- B75N15Si10 glass (2.356 g/cm3): r2SCAN+rVV10 (remark: a learned potential made the glass) system pressure -5.1 GPa
- C61Si26N13 glass (2.732 g/cm3): r2SCAN+rVV10 (remark: a learned potential made the glass) system pressure 1.5 GPa
- C53H47 glass (1.947 g/cm3): r2SCAN+rVV10 (remark: a learned potential made the glass; the glass is under strong stress) system pressure 13.8 GPa
- amorphous Si47H29N18C6 at 2.487 g/cm³: r2SCAN+rVV10 (remark: a learned potential made the glass) system pressure 7.6 GPa
- B36H21N27Si16 glass (2.786 g/cm3): r2SCAN+rVV10 (remark: a learned potential made the glass; the glass is under strong stress) system pressure 13.3 GPa
- C63Si21N16 glass (2.196 g/cm3): r2SCAN+rVV10 (remark: a learned potential made the glass) system pressure -3.6 GPa
- amorphous Si74C20N6 at 2.515 g/cm³: r2SCAN+rVV10 (remark: a learned potential made the glass) system pressure -2.6 GPa
- B78H9Si13 glass (1.985 g/cm3): r2SCAN+rVV10 (remark: a learned potential made the glass) system pressure -5.3 GPa
- amorphous Si70N19H11 at 2.304 g/cm³: r2SCAN+rVV10 (remark: a learned potential made the glass) system pressure -1.1 GPa
- amorphous C59Si23N18 at 2.581 g/cm³: r2SCAN+rVV10 (remark: a learned potential made the glass) system pressure -2.4 GPa
- N52Si48 glass (2.982 g/cm3): r2SCAN+rVV10 (remark: a learned potential made the glass) system pressure -1.6 GPa
- C64Si22N14 glass (2.626 g/cm3): r2SCAN+rVV10 (remark: a learned potential made the glass) system pressure -0.8 GPa
- amorphous C65Si17N11H7 at 2.891 g/cm³: r2SCAN+rVV10 (remark: a learned potential made the glass; the alloy has partly unmixed) system pressure 7.5 GPa
- amorphous C54Si46 at 2.598 g/cm³: r2SCAN+rVV10 (remark: a learned potential made the glass; the glass is under strong stress) system pressure -11.5 GPa
- Si53C47 glass (2.259 g/cm3): r2SCAN+rVV10 (remark: a learned potential made the glass) system pressure -9.6 GPa
- H35N19Si46 glass (1.956 g/cm3): r2SCAN+rVV10 (remark: a learned potential made the glass) system pressure 0.4 GPa